DFT results

rev-vdW-DF2 predicts that the reaction Rh(cod)(Cp)* + O* → Rh(Cp)* + cyclo[CH(O)CH2CH2CHCHCH2CH2CH]* on Rh(100) (cod: 1,5-cyclooctadiene) (remark: this method missed its lab check; the path may rise further; the barrier may be too low, as DFT didn't follow the whole path; only an estimate, as no saddle converged) has an E_a relative to separately adsorbed reactants of 2.25 eV.

r²SCAN ΔSCF on r²SCAN+rVV10 geometries predicts that an F atom (in a molecule with no bond to the surface; bonded to Cl; F-Cl 1.60 Å) of intact adsorbed ClF3 on fluorinated monoclinic HfO₂(1̄11) surface (18.3 F/nm²) (adsorbate coverage of 0.76 per nm²) (remark: not checked against measurements; the surface is metastable, as it has a lower form; partly dissociated, with a bond stretched by over 18%; a bond of the surface opens; less sure, as electrons probably drifted into a level that the hole pulls down) has a F 1s CLS (ref. F bonded to Cl in ClF₃ gas, heavy-neighbour distance 1.61 Å) of -0.24 eV and a final-state (screening) part of the F 1s shift (relative to F bonded to Cl in gaseous ClF3, 1.61 Å from its heavy neighbour) of -1.73 eV.